DFT results

At the HSE06 level, KLuO₂ in P6₃/mmc (P = 10 GPa) shows a theoretical band gap of 5.70 eV.